{"formula": "amorphous InGaZnO4 quenched at 3 K/ps", "case": "Zn atom (neighbours O at 1.92, 1.97, 2.01 and 2.12 Å; nearest metal Ga at 2.80 Å; 1.83 Å from the defect) at an O vacancy (charge +1; the missing O was bonded to 1 In, 1 Ga and 1 Zn; nearest metals Ga at 1.6 Å, Zn at 1.8 Å, In at 2.0 Å, Zn at 3.4 Å and In at 3.4 Å)", "xc": "HSE06 on r2SCAN geometries", "remark": "a learned potential made the glass; this form is never the stable one in HSE06", "s-channel spin population in the atom's projector augmented-wave sphere [electrons]": 0.006, "p-orbital spin population in the atom's PAW sphere [electrons]": 0.006, "d component of the site-projected spin magnetisation (PAW sphere) [electrons]": 0.004}
{"formula": "α-quartz O2Si", "case": "Si-site P complexed with O-site F, charge -1, spin 1/2, about C1 symmetry, nucleus: O with 1 Si at 1.60 Å and 1 P at 1.74 Å, 1.74 Å from the atom with the most spin", "xc": "HSE06", "remark": "this charge is never the stable one", "p-orbital spin population in the atom's PAW sphere [electrons]": 0.083}
{"formula": "gaseous BF3(OMe2)", "case": "name: (dimethyl ether)trifluoroboron", "xc": "ωB97X-D3(BJ)", "Hirshfeld charge of the boron atom [e]": 0.26, "q_Hirshfeld per F atom [e]": -0.20, "Hirshfeld charge on the dimethyl ether ligand [e]": 0.35}
{"formula": "Si(001)-(2×1)-H surface with the in-plane lattice strained +1.5% from its unstrained value", "case": "reaction Ge (second layer) + Si (top layer) → Ge (top layer) + Si (second layer) (direct exchange between the top two layers; the two bonded atoms swap places directly, with no adatom or vacancy to help), periodic surface cell, 2.44 nm²", "xc": "transition-state theory on rev-vdW-DF2//r2SCAN+rVV10", "remark": "not checked against measurements; a bare dimer is flat rather than buckled in some state; on this stretched face a flat dimer may be lower", "log10 k (k in s⁻¹) at 400 °C": -11.4, "log10 k (k in s⁻¹) at 600 °C": -5.4, "log10 k (k in s⁻¹) at 800 °C": -1.7, "log10 k (k in s⁻¹) at 1000 °C": 0.9}
{"formula": "TiN(001)/amorphous HfO2/TiN(001)", "case": "model's 50 O atoms bonded to three Hf in the amorphous HfO2 in a stack", "xc": "PBEsol on r2SCAN geometries", "remark": "atoms' shifts narrowly missed their lab check; one small model of the interface; the stack has a lower, rebuilt form; the shift's zero is unsure by a few tenths of an eV", "mean initial-state ΔE_B(O 1s) relative to the mean E_B at 3–5.5 Å from the metal in amorphous HfO2 [eV]": -0.03, "minimum initial-state O 1s core-level shift relative to the mean line in amorphous HfO2 3 to 5.5 Å from the metal [eV]": -0.39, "upper end of the range of initial-state O 1s XPS shifts relative to the mean line 3 to 5.5 Å away from the metal in amorphous HfO2 [eV]": 0.52}
{"formula": "zincblende CSi", "case": "C-site Se", "xc": "r2SCAN with HSE06 band edges", "(2+/+) level relative to the valence band maximum [eV]": 1.98, "(2+/+) level's depth below the conduction band minimum [eV]": 0.24}
{"formula": "bare Cu(111) slab", "case": "reaction triazole → C2H3N3* (with its ring open; triazole = 1,2,4-triazole), at a gas pressure of 10 Pa, in a 0.88 nm² simulation cell", "xc": "transition-state theory on rev-vdW-DF2//r2SCAN+rVV10", "remark": "this method missed its lab check on sticking probabilities; with estimated vibrations", "log10 of the forward rate constant from the adsorbed state (s⁻¹) at 250 °C": -3.4}
{"formula": "GaBr2 + I⁺ + 2e⁻ channel in the electron ionization of gas-phase GaBr2I", "xc": "ωB97M-V//ωB97X-D3(BJ)", "remark": "not checked against measurements", "thermodynamic energy threshold E_thr at 0 K [eV]": 13.07}
{"formula": "SbH + Cl⁺ + 2e⁻ channel in the electron ionization of gas-phase SbHCl", "xc": "ωB97M-V//ωB97X-D3(BJ)", "remark": "not checked against measurements", "thermodynamic energy threshold E_thr at 0 K [eV]": 16.14}
{"formula": "CH3CH2CH2(ads) → CH3CH2CH(ads) + H(ads) on NiSi(111) with mixed Ni/Si termination", "xc": "optB88-vdW//rev-vdW-DF2", "remark": "not checked against measurements", "Δ_rE for separately adsorbed species [eV]": 0.11}
{"formula": "antipolar orthorhombic (Pbca) Hf0.5Zr0.5O2 co-doped with 6.25 cat.% Lu and 6.25 cat.% Ta", "case": "fully relaxed Hf14Zr14Lu2Ta2O64 supercell, one special quasi-random structure", "xc": "HSE06 on r2SCAN+rVV10 geometries", "remark": "not checked against measurements", "theoretical energy band gap (counting any defect levels) [eV]": 5.3}
{"formula": "single W atom adsorbed on W(211)", "xc": "r2SCAN+rVV10", "remark": "this method missed its lab check on metal adatoms; the program warned about an electronic state; the slab's magnetism may be an artefact", "energy of adsorption from the free atom (negative for stable adsorption) [eV]": -7.295}
{"formula": "the transition state of the gas-phase silylation GeH4 + Si2H6 → GeH3SiH3 + SiH4", "case": "singlet path", "xc": "ωB97X-D3(BJ)", "Ge···H separation in the bond undergoing cleavage [Å]": 1.71, "Mayer bond order of the breaking Ge–H bond": 0.40, "interatomic distance of the Si–Si bond undergoing cleavage [Å]": 2.62, "Mayer bond order of the breaking Si-Si bond": 0.55, "r_Ge–Si (forming bond) [Å]": 2.76, "Mayer bond index for the forming Ge-Si bond": 0.40}
{"formula": "gas-phase dissociative ionization e⁻ + Ta(NtBu)(NEtMe)2 → Ta(NtBu)(NEtMe) + NEtMe⁺ (rearranged) + 2 e⁻", "xc": "PBE0-D3(BJ)//ωB97X-D3(BJ)", "remark": "not checked against measurements", "thermodynamic energy threshold E_thr at 0 K [eV]": 9.19}
{"formula": "Si2Ti", "sg": "Fddd, no. 70", "case": "P_i migration, at rest P takes a site of Si and pushes that atom out, with a the shortest axis and c the longest, at the highest saddle for diffusion along [100], P next to 5 Ti and 9 Si, host Si displaced off the lattice sites", "xc": "r2SCAN", "P Bader charge [e]": -1.17, "volume of the P atom's Bader basin [Å^3]": 17.6}
{"formula": "a-SiCN:H with 39 at.% H (modeled as Si36N22C28H54)", "case": "reaction Si-CH3 + H2O → Si-OH + CH4 of one molecule with one Si-CH3 bond, at one 1.87 Å bond picked as typical, with the attacked Si bonded to 1 H and 3 C, and the leaving C to 3 H and 1 Si at angles of 105°, 113° and 114° to the bond, in the product", "xc": "r2SCAN+rVV10", "remark": "the glass is a bond-switching model", "attacked-Si Bader charge [e]": 2.88, "Bader charge q of the O from the incoming molecule [e]": -1.48}
{"formula": "gaseous InCp", "case": "name: (cyclopentadienyl)indium", "xc": "B2GP-PLYP-D3(BJ)//ωB97X-D3(BJ)", "remark": "not checked against measurements", "ionisation energy (vertical) [eV]": 8.47, "AIE [eV]": 7.79}
{"formula": "cleavage of the Si–O bond in the borosilicate glass model cluster Si(OH)3–OB(OH)2 by aqueous HF in the presence of H3O⁺", "case": "reactants plus 3 explicit H2O, preformed etchant complex conc. 1 M, associative mechanism", "xc": "PBE0-D3(BJ)/SMD//B3LYP-D4", "remark": "this method missed its lab check", "Δ‡G at 25 °C (greatest increase from the reactants or any preceding local minimum) [kJ/mol]": 58.5, "log10(k_Eyring/s⁻¹) per bond at 25 °C with 1 mol/L pre-associated etchant": 2.6}
{"formula": "clean In2O3(111), bixbyite (D5_3) structure", "case": "reaction In(hfac)* + Hhfac(g) → In(hfac)2* + H* (on O) at a top In atom (originally bonded to 5 O), 1.78 nm^2 surface supercell", "xc": "RPBE//r2SCAN+rVV10", "remark": "not checked against measurements; a state may be metastable", "energy change on ligand uptake [eV]": 0.18}
{"formula": "interstitial O2 in an amorphous In–Ga–Zn oxide with atomic ratio In:Ga:Zn = 4:1:1", "case": "charge -2, as a peroxide ion, with O bonded to Zn at 2.03 Å, In at 2.23 Å, Zn at 2.37 Å, and O bonded to In at 2.18 Å, In at 2.22 Å", "xc": "r2SCAN", "remark": "a learned potential made the glass", "bond distance R_O–O [Å]": 1.488, "highest harmonic wavenumber of the defect with the host atoms frozen [cm-1]": 888, "⟨q_Bader⟩ of those O atoms [e]": -0.72}
{"formula": "gas-phase dissociative electron attachment e⁻ + Nb(NtBu)(OH) → Nb(NtBu) + OH⁻", "xc": "PBE0-D3(BJ)//ωB97X-D3(BJ)", "remark": "not checked against measurements; a ground state's spin is unsure", "thermodynamic energy threshold E_thr at 0 K [eV]": 3.06}
{"formula": "otherwise clean Si(001)-2×1, strained by −3.0% in its plane", "case": "reaction SiH2* → SiH* + H* (decomposition of an adsorbed fragment; the group's H moves to a surface Si atom that is bonded to its site) bridging neighbouring atoms of two dimers in one row (Si and Si), 2.22 nm² cell", "xc": "r2SCAN+rVV10", "remark": "not checked against measurements; a state with two lone dangling bonds may have a lower, spin-polarized form; its electronic state is in doubt", "reaction energy [eV]": 0.08}
{"formula": "amorphous Al2O3 with 7.2 OH per nm²", "case": "WCl5 adsorbed on a full inhibitor layer of acetylacetone (enol) (bound by Hacac + OH* → C5H7O2* + H2O; 3.6 per nm²), less one molecule per cell,, 1.11 nm² cell", "xc": "rev-vdW-DF2//r2SCAN+rVV10", "remark": "not checked against measurements; one patch of a glass that a learned potential made; the slab has a lower form", "molecular adsorption energy (negative if bound) [eV]": -0.95}
{"formula": "gas-phase reaction SiH3(OiPr) → SiH3(OH) + propene", "xc": "transition-state theory on CCSD(T)//PBE0-D3(BJ)", "remark": "not checked against measurements", "log10 k_uni (s⁻¹) in the high-pressure limit at 200 °C": -15.0, "log10 k_uni (s⁻¹) in the high-pressure limit at 300 °C": -10.0, "log10 k_uni (s⁻¹) in the high-pressure limit at 400 °C": -6.4}
{"formula": "adsorbed N(CH3)2 on the Co/Si-terminated (100) surface of CoSi", "case": "cell cross-section 1.17 nm^2", "xc": "r2SCAN+rVV10//rev-vdW-DF2", "remark": "not checked against measurements; the surface itself rearranges; a forced packing, past saturation; the energy of spin polarization is rev-vdW-DF2's; the slab's lower magnetic state isn't used", "mean formation energy per adsorbate at 6.8 per nm², referenced to CH4(g), NH3(g) and H2(g) [eV]": 2.35}
{"formula": "aqueous-phase reaction of F⁻ with the tin silicate model cluster Si(OH)3–OSn(OH)3 that breaks the Si–O bond", "case": "3 additional explicit water molecules, 1 M etchant, associative mechanism", "xc": "r2SCAN-D4/SMD//B3LYP-D4", "remark": "this method missed its lab check; includes the metal's uptake of water; the metal may hold too few waters; forms with a further bridge, which can be much lower, were left out", "free energy of the pre-reaction complex with respect to the isolated reactants at 25 °C [kJ/mol]": -68.3, "free energy of the Si–F bond-forming transition state TS1 relative to the isolated reactants at 25 °C [kJ/mol]": -15.5, "Gibbs free energy at 25 °C of adduct intermediate Int1 referenced to the infinitely separated reactants [kJ/mol]": -18.9, "Gibbs free energy change from the isolated reactants to the second transition state (involving 2 H transfers) at 25 °C [kJ/mol]": -15.8, "ΔG(IM2) relative to isolated reactants (adduct, T = 25 °C) [kJ/mol]": -40.5, "Gibbs energy ΔG of the Si–O bond-breaking transition state TS3 at 25 °C referenced to infinitely separated reactants [kJ/mol]": -30.8}
{"formula": "bare Mo(110) slab", "case": "H2 adsorbed on a full inhibitor layer of hexanethiol (bound by HexSH → C6H13* + S* + ½ H2; 2.6 per nm²), simulation cell cross-section 1.54 nm²", "xc": "optB88-vdW//r2SCAN+rVV10", "remark": "r2SCAN+rVV10 missed its lab check on layers' densities and losses", "molecular adsorption energy (negative if bound) [eV]": -0.12}
{"formula": "non-crystalline In–Ga–Zn oxide with [In]:[Ga]:[Zn] = 1:2:1", "case": "O atom (bonded to 3 Ga; 3.71 Å from the defect) at interstitial H (charge -1; as a hydroxyl; nearest metals Ga at 2.4 Å, Zn at 2.5 Å, Zn at 2.5 Å, In at 2.6 Å and Ga at 2.8 Å)", "xc": "HSE06 on r2SCAN geometries", "remark": "such values missed their lab check; a learned potential made the glass; metals trap two of the electrons, and in HSE06 such forms are almost never as stable as charge +1", "¹⁷O quadrupole coupling C_Q (eQV_zz/h) [MHz]": 5.39}
{"formula": "SiCl2CH3* → CH3* + SiCl2* on Ru/Si-terminated RuSi(110) with the CsCl structure", "xc": "rev-vdW-DF2", "remark": "this method missed its lab check", "intrinsic activation energy of the surface step, from the adsorbed reactant [eV]": 1.13}
{"formula": "beta-Ga2O3", "case": "Ga-site C, tetrahedrally coordinated Ga site, q = +1, C displaced from the site after relaxation, without free-carrier scattering, orientation-averaged", "xc": "HSE06 (partly with r2SCAN force constants) + T-matrix and Boltzmann transport", "remark": "the same calculation in r2SCAN missed its lab check on dopants that give free carriers; the defect's scattering is probably a little low", "critical defect density n_c for a 10% loss of lattice thermal conductivity (LTC) at 300 K [cm⁻³]": 4.2e+19, "critical defect density n_c for a 50% loss of lattice thermal conductivity (LTC) at 300 K [cm⁻³]": 6.9e+20}
{"formula": "charge-compensated Y/Ce co-doped polar orthorhombic Hf0.5Zr0.5O2 (Pca2_1) with Y on 12.5% and Ce on 6.25% of cation sites and vacancies on 3.12% of O sites", "case": "fully relaxed Hf13Zr13Y4Ce2O62 supercell, one special quasi-random structure", "xc": "r2SCAN+rVV10", "remark": "the polar phase is strongly distorted; a more distorted form of the stress-free polar phase is lower", "cell volume divided by the number of cation sites [Å^3]": 34.51, "average polar anion displacement relative to the fluorite structure [Å]": 0.177}
{"formula": "isolated system of one neutral lithium atom and one neutral manganese atom", "case": "lowest-lying state found, unrestricted orbitals", "xc": "scalar-relativistic PBE0", "remark": "unlike r2SCAN's", "2M_S at R = 0.45 Å": 2, "2M_S at R = 0.5 Å": 2, "2M_S at R = 0.6 Å": 2, "2M_S at R = 0.7 Å": 2, "2M_S at R = 0.8 Å": 2, "2M_S at R = 0.9 Å": 2}